Relaxed structures from a DFT study of As on In's site at the P core of the 90° Shockley partial in InP (F-43m)

They can include metastable forms and reference structures, such as a clean host or a free molecule. Learned potentials proposed many of the starting structures, and made any amorphous part.

The defect in the dipole's cell (AsIn287P288, charge -2), relaxed in r2SCAN:
576
Lattice="20.4103 -20.5032 0.021 22.9027 20.5032 -0.0398 0 0 16.707" pbc="T T T"
In 23.628 -16.665 0.014
P 11.419 -10.685 0.019
P 18.682 -10.664 0.006
In 21.095 -9.816 0.005
P 21.126 -7.258 0.005
P 28.26 -7.298 0.001
In 30.652 -6.452 0.022
In 8.946 -6.384 0.018
In 23.537 -6.397 0.003
P 30.648 -3.929 0.019
P 8.845 -3.826 0.019
P 23.67 -3.841 -0.006
In 3.961 -2.992 0.012
In 18.916 -2.977 -0.002
In 26.083 -2.959 -0.005
P 19.356 -0.443 -0.008
In 29.295 0.288 0.013
In 1.124 0.423 0.013
In 8.191 0.4 0.04
P 22.088 2.993 -0.009
In 31.979 3.607 0.026
In 24.521 3.846 -0.006
In 17.384 3.922 -0.001
P 31.935 6.24 0.027
P 24.614 6.407 -0.006
P 17.442 6.468 0.008
In 27.047 7.227 0.002
In 34.32 7.227 -0.014
In 19.835 7.303 -0.003
P 12.646 9.812 -0.008
P 27.062 9.796 -0.006
P 19.834 9.855 0.007
In 29.486 10.642 0.008
In 15.023 10.701 0.041
In 22.235 10.699 -0.007
P 29.441 13.213 -0.013
P 22.173 13.257 -0.009
In 17.336 14.123 0.028
In 24.582 14.096 -0.017
P 24.449 16.654 -0.029
In 19.585 17.53 -0.008
P 37.608 -3.817 0.068
P 3.546 -0.451 0.075
P 14.958 13.256 0.106
In 32.951 -2.879 0.204
In 14.544 0.605 0.199
P 32.706 -0.325 0.272
In 12.058 0.599 1.467
P 12.743 -3.726 1.931
In 12.661 -6.307 2.032
P 36.065 -0.306 1.982
In 25.406 0.41 1.987
P 11.435 3.044 2.018
In 6.77 3.896 2.036
In 13.796 3.954 2.049
In 9.079 7.293 2.033
P 17.643 -17.489 2.098
In 20.052 -16.647 2.102
P 19.927 -14.092 2.097
P 27.098 -14.061 2.069
In 15.07 -13.239 2.101
In 22.331 -13.245 2.095
P 15.048 -10.666 2.094
P 22.28 -10.691 2.092
P 29.458 -10.671 2.079
In 31.865 -9.854 2.093
In 10.213 -9.792 2.114
In 17.472 -9.809 2.097
In 24.679 -9.834 2.093
P 24.69 -7.288 2.092
P 31.831 -7.321 2.1
P 10.225 -7.199 2.103
P 17.509 -7.245 2.101
In 19.935 -6.395 2.095
In 27.091 -6.45 2.092
P 27.143 -3.914 2.085
P 5.221 -3.835 2.111
P 20.079 -3.836 2.098
In 22.509 -2.965 2.08
In 29.506 -3.009 2.107
In 7.641 -2.926 2.145
In 15.268 -2.925 2.061
In 36.362 -2.909 2.131
P 30.245 -0.617 2.147
P 15.902 -0.439 2.117
P 22.939 -0.428 2.059
In 4.795 0.424 2.139
In 18.273 0.437 2.106
In 40.862 0.463 2.055
P 33.339 2.68 2.107
P 4.407 2.972 2.076
P 18.514 2.996 2.083
P 25.749 2.965 2.058
In 28.239 3.75 2.065
In 35.698 3.782 2.077
In 20.913 3.861 2.082
P 28.274 6.334 2.073
P 21.009 6.421 2.084
P 35.56 6.356 2.067
P 13.847 6.488 2.083
In 30.726 7.14 2.116
In 16.244 7.301 2.093
In 23.417 7.274 2.08
P 30.722 9.747 2.085
P 16.233 9.849 2.111
P 23.437 9.836 2.081
In 18.623 10.702 2.092
In 25.854 10.679 2.077
P 25.809 13.244 2.073
P 18.561 13.256 2.094
In 20.954 14.105 2.078
In 28.228 14.104 2.076
P 20.817 16.66 2.064
In 23.21 17.51 2.056
P 22.854 20.06 2.054
In 34.158 -6.328 2.203
P 34.007 -3.761 2.349
P 7.247 -0.385 2.259
As 33.711 0.26 2.254
P 12.321 -0.424 3.855
In 28.858 0.285 4.02
In 11.636 -2.889 4.09
P 26.411 -0.465 4.143
P 39.685 -0.41 4.134
In 37.258 0.486 4.107
P 14.932 2.98 4.12
P 7.889 3.102 4.146
In 24.535 3.837 4.14
In 10.278 3.944 4.117
P 10.269 6.485 4.123
In 27.059 7.243 4.146
P 24.43 16.642 4.146
In 19.612 17.54 4.146
P 21.244 -17.521 4.191
In 23.642 -16.666 4.19
P 16.311 -14.073 4.188
P 23.519 -14.112 4.184
In 25.913 -13.255 4.176
In 18.724 -13.23 4.186
P 11.418 -10.713 4.191
P 18.682 -10.673 4.182
P 25.856 -10.706 4.178
In 28.254 -9.871 4.172
In 13.825 -9.78 4.174
In 21.094 -9.825 4.181
P 21.122 -7.27 4.18
P 28.238 -7.338 4.181
P 13.848 -7.192 4.153
In 30.645 -6.556 4.202
In 16.297 -6.365 4.186
In 23.527 -6.406 4.177
In 9.024 -6.257 4.192
P 30.579 -4.057 4.175
P 23.642 -3.856 4.176
P 16.413 -3.8 4.193
P 37.647 -3.822 4.162
P 9.06 -3.647 4.201
In 3.933 -3.003 4.187
In 18.881 -2.958 4.179
In 26.049 -2.997 4.168
P 3.549 -0.457 4.18
P 19.347 -0.426 4.235
In 1.145 0.429 4.163
In 14.716 0.406 4.193
In 21.783 0.438 4.171
P 29.408 2.834 4.165
P 22.101 2.991 4.162
P 36.933 3.025 4.191
In 31.962 3.442 4.239
In 17.319 3.85 4.161
In 39.347 3.875 4.16
P 31.936 6.139 4.173
P 17.409 6.412 4.175
P 24.628 6.406 4.157
In 34.302 7.19 4.158
In 12.663 7.309 4.169
In 19.806 7.268 4.169
P 12.642 9.846 4.173
P 19.819 9.827 4.171
P 27.087 9.82 4.156
In 15.03 10.7 4.189
In 22.22 10.682 4.167
In 29.516 10.685 4.157
P 14.979 13.248 4.214
P 22.163 13.241 4.163
P 29.51 13.277 4.153
In 17.355 14.122 4.171
In 24.57 14.085 4.157
In 8.369 0.582 4.387
In 32.783 -2.898 4.495
P 32.053 -0.487 5.191
In 10.854 0.588 5.656
P 30.038 -0.683 6.079
P 36.13 -0.467 6.163
In 25.326 0.448 6.235
In 40.891 0.445 6.215
P 11.445 3.037 6.179
P 25.715 2.99 6.241
In 20.902 3.848 6.244
In 28.183 3.805 6.202
In 13.833 3.868 6.223
P 13.843 6.425 6.237
P 28.256 6.374 6.237
In 30.713 7.159 6.218
In 9.076 7.278 6.225
In 23.415 7.26 6.242
P 30.717 9.762 6.236
In 25.849 10.663 6.241
P 18.565 13.238 6.246
P 25.798 13.226 6.241
In 28.216 14.081 6.233
P 20.821 16.656 6.233
In 23.216 17.513 6.238
P 22.903 20.069 6.229
P 17.642 -17.507 6.291
In 20.05 -16.656 6.285
P 19.921 -14.099 6.278
P 27.093 -14.072 6.279
In 22.327 -13.251 6.275
In 15.079 -13.22 6.273
P 15.052 -10.653 6.26
P 22.277 -10.695 6.272
P 29.453 -10.683 6.264
In 31.855 -9.865 6.29
In 10.213 -9.793 6.271
In 17.476 -9.811 6.268
In 24.675 -9.837 6.263
P 17.515 -7.252 6.261
P 24.683 -7.289 6.268
P 31.84 -7.334 6.301
P 10.223 -7.2 6.276
In 27.086 -6.467 6.269
In 34.213 -6.461 6.346
In 19.937 -6.4 6.266
In 12.659 -6.308 6.264
P 5.198 -3.866 6.264
P 27.127 -3.926 6.274
P 20.073 -3.845 6.261
P 12.729 -3.722 6.272
In 29.523 -3.169 6.272
In 22.497 -2.975 6.263
In 36.476 -3.01 6.27
In 7.607 -2.935 6.265
In 15.234 -2.909 6.303
P 7 -0.444 6.317
P 22.915 -0.438 6.266
In 4.633 0.414 6.304
In 18.114 0.445 6.309
P 4.396 2.974 6.264
P 18.49 2.992 6.255
In 35.667 3.844 6.289
In 6.768 3.881 6.262
P 21.003 6.412 6.254
P 35.57 6.406 6.256
In 16.23 7.284 6.259
P 16.225 9.838 6.271
P 23.432 9.824 6.251
In 18.621 10.684 6.255
In 20.956 14.099 6.25
P 34.144 -3.926 6.403
P 15.653 -0.371 6.418
P 33.283 2.883 6.416
In 33.774 0.358 6.827
P 10.579 -0.439 8.032
In 29.029 0.407 8.196
In 37.345 0.392 8.207
In 28.28 -9.822 8.35
P 13.883 -7.232 8.33
P 37.673 -3.912 8.347
P 16.464 -3.838 8.35
In 26.061 -2.967 8.35
In 11.26 -2.91 8.262
P 26.552 -0.437 8.279
P 39.751 -0.446 8.31
In 21.751 0.45 8.336
P 7.945 2.973 8.327
P 22.081 2.999 8.341
P 29.389 2.95 8.304
P 15.013 3.115 8.336
In 10.304 3.891 8.278
In 17.385 3.925 8.347
In 24.512 3.855 8.327
In 39.309 3.854 8.34
P 10.264 6.436 8.304
P 24.611 6.415 8.339
In 27.043 7.238 8.33
In 34.309 7.24 8.339
In 12.663 7.253 8.326
In 19.836 7.301 8.345
P 12.649 9.791 8.339
P 27.058 9.805 8.336
P 19.83 9.854 8.35
In 29.485 10.642 8.325
In 22.235 10.692 8.343
P 29.44 13.213 8.326
P 22.172 13.25 8.341
In 17.374 14.047 8.348
In 24.583 14.088 8.334
P 24.451 16.646 8.325
In 19.622 17.499 8.331
P 21.246 -17.526 8.372
In 23.637 -16.661 8.372
P 16.291 -14.089 8.366
P 23.526 -14.102 8.363
In 18.709 -13.237 8.366
In 25.908 -13.204 8.352
P 11.414 -10.675 8.372
P 18.673 -10.676 8.361
P 25.875 -10.658 8.353
In 13.836 -9.803 8.354
In 21.088 -9.823 8.359
P 21.119 -7.263 8.36
P 28.294 -7.273 8.357
In 8.944 -6.381 8.365
In 16.32 -6.393 8.354
In 23.53 -6.4 8.357
In 30.7 -6.443 8.383
P 30.773 -3.891 8.372
P 8.844 -3.824 8.37
P 23.653 -3.842 8.357
In 3.963 -3 8.366
In 18.907 -2.976 8.356
P 3.565 -0.457 8.435
P 19.345 -0.441 8.35
In 1.15 0.422 8.384
In 8.19 0.396 8.393
P 36.905 2.937 8.357
In 31.874 3.751 8.395
P 31.891 6.336 8.358
P 17.44 6.472 8.351
In 15.035 10.653 8.373
P 14.987 13.198 8.414
In 33.18 -3.087 8.595
In 14.547 0.603 8.551
P 33.952 -0.635 9.265
In 12.06 0.595 9.819
P 36.007 -0.63 10.148
P 12.742 -3.718 10.284
P 29.977 -0.506 10.338
P 17.652 -17.508 10.45
P 19.926 -14.094 10.45
P 27.093 -14.069 10.424
In 22.331 -13.241 10.448
P 15.034 -10.688 10.447
P 22.286 -10.685 10.444
P 29.448 -10.689 10.434
In 31.859 -9.906 10.444
In 24.686 -9.821 10.444
P 24.708 -7.268 10.441
In 19.929 -6.4 10.449
In 27.111 -6.423 10.438
In 12.663 -6.297 10.384
P 27.203 -3.869 10.427
In 22.494 -2.964 10.44
In 29.606 -3.049 10.439
In 15.267 -2.92 10.416
P 22.91 -0.423 10.425
In 25.352 0.443 10.366
In 40.868 0.444 10.412
P 4.41 2.966 10.433
P 11.437 3.039 10.37
P 18.515 3.004 10.438
P 25.711 2.99 10.416
In 35.541 3.706 10.418
In 28.177 3.807 10.415
In 6.771 3.889 10.39
In 13.797 3.947 10.402
In 20.915 3.868 10.44
P 35.514 6.311 10.415
P 21.009 6.429 10.44
P 28.25 6.379 10.426
P 13.848 6.48 10.436
In 30.681 7.231 10.445
In 9.074 7.276 10.386
In 16.248 7.289 10.446
In 23.421 7.274 10.436
P 23.436 9.837 10.437
P 30.707 9.813 10.431
In 18.628 10.681 10.448
In 25.856 10.674 10.433
P 25.807 13.24 10.429
In 20.957 14.089 10.436
In 28.229 14.095 10.427
P 20.823 16.644 10.425
In 23.216 17.5 10.413
P 22.861 20.05 10.412
In 20.056 -16.649 10.457
In 15.032 -13.27 10.452
In 10.213 -9.767 10.461
In 17.459 -9.824 10.451
P 31.838 -7.378 10.452
P 17.503 -7.256 10.456
P 10.224 -7.18 10.454
P 5.22 -3.843 10.467
P 20.069 -3.839 10.455
In 36.504 -3.143 10.467
In 7.64 -2.93 10.499
P 15.903 -0.434 10.474
In 4.8 0.419 10.502
In 18.274 0.445 10.467
P 33.03 2.869 10.531
P 16.234 9.835 10.467
P 18.566 13.233 10.453
In 34.217 -6.544 10.565
P 7.251 -0.389 10.615
P 34.157 -4.017 10.719
In 32.292 0.4 10.904
P 12.321 -0.421 12.21
In 11.636 -2.886 12.445
P 39.598 -0.431 12.433
In 28.83 0.399 12.415
In 37.121 0.425 12.365
P 21.25 -17.526 12.541
In 23.646 -16.666 12.543
P 16.291 -14.099 12.532
P 23.518 -14.112 12.536
In 25.911 -13.255 12.529
In 18.709 -13.244 12.535
P 11.421 -10.674 12.541
P 18.678 -10.684 12.533
P 25.852 -10.706 12.53
In 28.249 -9.875 12.525
In 13.832 -9.764 12.524
In 21.091 -9.828 12.532
P 21.128 -7.27 12.53
P 28.232 -7.339 12.529
P 13.852 -7.18 12.505
In 30.646 -6.601 12.539
In 16.301 -6.359 12.539
In 23.534 -6.4 12.526
In 9.024 -6.251 12.549
P 30.616 -4.088 12.507
P 16.414 -3.795 12.547
P 23.661 -3.845 12.519
In 3.932 -3.01 12.545
In 18.88 -2.953 12.537
In 26.071 -2.986 12.512
P 3.544 -0.463 12.539
P 26.428 -0.441 12.492
In 1.138 0.422 12.525
In 14.715 0.409 12.55
In 21.783 0.445 12.549
P 29.37 2.93 12.52
P 14.933 2.982 12.478
P 22.098 2.997 12.525
P 36.879 2.975 12.478
P 7.889 3.096 12.5
In 24.531 3.846 12.522
In 39.308 3.842 12.48
In 10.278 3.935 12.471
In 17.32 3.854 12.52
P 17.408 6.416 12.538
P 24.629 6.413 12.522
P 10.267 6.475 12.476
In 27.06 7.248 12.528
In 34.315 7.241 12.501
In 12.662 7.291 12.525
In 19.806 7.273 12.531
P 12.642 9.826 12.531
P 19.815 9.833 12.543
P 27.086 9.824 12.521
In 22.219 10.681 12.528
In 29.511 10.698 12.528
P 22.158 13.24 12.53
P 29.509 13.286 12.514
In 24.568 14.081 12.517
P 24.426 16.638 12.511
In 19.619 17.527 12.506
P 37.677 -3.888 12.586
P 9.06 -3.643 12.557
P 19.348 -0.421 12.596
In 31.856 3.789 12.596
P 31.885 6.363 12.556
In 15.042 10.644 12.571
P 15.001 13.181 12.633
In 17.372 14.064 12.553
In 8.371 0.578 12.745
In 32.909 -3.135 12.777
P 32.22 -0.656 13.3
In 10.854 0.587 14.014
P 30.203 -0.647 14.293
P 36.16 -0.47 14.512
In 40.812 0.435 14.543
P 11.445 3.036 14.536
P 17.631 -17.509 14.61
In 20.043 -16.66 14.622
P 19.918 -14.101 14.625
P 27.092 -14.074 14.63
In 22.324 -13.25 14.624
In 15.092 -13.207 14.619
P 22.278 -10.692 14.623
P 29.45 -10.686 14.615
P 15.059 -10.642 14.608
In 31.853 -9.868 14.641
In 10.216 -9.784 14.635
In 17.484 -9.804 14.619
In 24.677 -9.83 14.615
P 24.691 -7.279 14.617
P 10.225 -7.193 14.633
P 17.522 -7.246 14.611
In 19.946 -6.395 14.617
In 27.095 -6.446 14.619
In 12.662 -6.303 14.619
P 5.199 -3.866 14.623
P 27.158 -3.898 14.607
P 20.087 -3.84 14.609
P 12.73 -3.718 14.626
In 29.563 -3.138 14.583
In 22.514 -2.971 14.614
In 36.443 -3.022 14.648
In 7.608 -2.935 14.623
P 22.955 -0.436 14.623
In 25.385 0.434 14.64
P 4.396 2.972 14.618
P 18.49 2.994 14.613
P 25.722 2.984 14.616
P 33.274 2.965 14.614
In 28.189 3.788 14.628
In 6.769 3.88 14.615
In 13.833 3.869 14.581
In 20.902 3.851 14.609
In 35.669 3.881 14.583
P 13.843 6.426 14.599
P 21.004 6.414 14.615
P 28.26 6.364 14.622
P 35.579 6.436 14.588
In 9.075 7.275 14.576
In 16.231 7.281 14.63
In 23.416 7.262 14.609
P 23.433 9.825 14.612
P 30.712 9.792 14.624
In 18.618 10.693 14.634
In 25.851 10.663 14.609
P 25.8 13.226 14.602
In 20.949 14.108 14.617
In 28.217 14.081 14.597
P 20.806 16.668 14.611
In 23.204 17.518 14.598
P 22.849 20.071 14.57
P 31.826 -7.338 14.655
In 34.196 -6.457 14.726
In 15.234 -2.906 14.658
P 6.999 -0.444 14.675
In 4.632 0.413 14.658
In 18.112 0.447 14.668
In 30.697 7.203 14.669
P 16.228 9.833 14.666
P 18.556 13.25 14.657
P 34.107 -3.917 14.849
P 15.651 -0.369 14.775
In 33.835 0.47 14.912
P 10.579 -0.44 16.389
In 11.261 -2.911 16.619
P 26.685 -0.457 16.632
In 37.294 0.482 16.587
In 10.305 3.898 16.633
P 21.233 -17.525 16.718
P 16.309 -14.065 16.713
P 23.519 -14.107 16.714
In 18.725 -13.223 16.716
In 25.901 -13.212 16.703
P 25.863 -10.669 16.706
In 13.84 -9.803 16.705
In 28.266 -9.837 16.7
P 13.885 -7.231 16.682
In 16.324 -6.391 16.705
P 16.47 -3.837 16.701
P 39.699 -0.417 16.672
In 21.767 0.442 16.687
P 29.473 2.874 16.672
P 7.947 2.977 16.681
P 36.932 3.021 16.654
P 15.012 3.116 16.693
In 39.344 3.881 16.667
P 10.266 6.445 16.658
In 12.663 7.271 16.684
